| Crystal | Space group | System | Method | Remark | Harmonic mean of the directional hole effective masses [m_e] |
|---|---|---|---|---|---|
| LiGaSe2 | P-3m1 | - | PBE+D3 | - | 0.406 |
| K4Ag2AsP | Amm2 | superlattice with a 1 + 1 repeat | r2SCAN meta-GGA | - | 1.855 |
| HfZrSn2O8 | P21 | superlattice with a 2 + 2 repeat | r2SCAN meta-GGA | - | 1.716 |
| ferroelectric LiNbO3 | R3c | - | DFT (PBEsol) | - | 1.859 |
| Hf2SnSiO8 | Pc | 2 + 2 superlattice | DFT (PBE) | - | 2.082 |
| tetragonal PbTiO3 | P4mm | - | mBJ | - | 0.704 |
| Zn2STe | P3m1 | - | PBE+D3(BJ) | doubtful: the gap is so narrow that the bands may be inverted | 0.237 |
| Sn2SeS3 | C2 | - | DFT-LDA | doubtful | 1.744 |
| hexagonal InGaO3 | P63/mmc | - | DFT-LDA | - | 1.596 |
| InI | Cmcm | - | DFT-LDA | doubtful | 0.198 |
| NaAgCl2 | Pmmm | superlattice with a 3 + 3 repeat | DFT (PBEsol) | doubtful | 1.161 |
| Ti2Ni2SiGe | R3m | superlattice with a 1 + 1 repeat | DFT (PBEsol) | doubtful | 0.963 |